| Formula | Case | Method | Remark | Result |
|---|---|---|---|---|
| gas-phase dissociative electron attachment e⁻ + Y(NH2)(OEt)2 → Y(OEt)2 + NH2⁻ | - | B2GP-PLYP-D3(BJ)//ωB97X-D3(BJ) | not checked against measurements | thermochemical threshold energy at 0 K 3.32 eV |
| substitutional C on the O site near the amorphous Al₂O₃/bixbyite In₂O₃(001) interface | 2.5 Å deep in bixbyite-phase In₂O₃, relative to interface 1 | HSE06 | one site in one model; shallow levels aren't counted; the defect moves or rebonds away from this site; includes a wider rearrangement of the stack | stable charge with the Fermi level at the VBM of bixbyite In2O3 6 e; stable charge with the Fermi level at the CBM of bixbyite In2O3 2 e |
| gallium dangling bond back-bonded to three N atoms with an H atom added, near the interface of Si₃N₄ on the polar faces of GaN | 0.6 Å deep in GaN, interface 1, Ga-face (0001) GaN/Si₃N₄ | HSE06 | one site in one model; a lower structure may be missing; a form with H as a separate proton is probably lower; not checked against measurements | binding energy (positive if bound) relative to interstitial H 4.9 Å into the GaN (Fermi level at the VBM of GaN) -2.95 eV |
| SrTiO₃ in the perovskite structure with 1 H_i and 1 Ti-site In per 8 f.u. | lowest-energy config. found, stress = 0, SG P1, pseudocubic a ≤ b ≤ c | LDA | the same calculation in r2SCAN+rVV10 missed its lab check; the cell is polar, so this may be a frozen ferroelectric's response; omits the quantum motion that keeps real SrTiO3 non-polar | soft-mode share of the ionic permittivity along b 0.18 |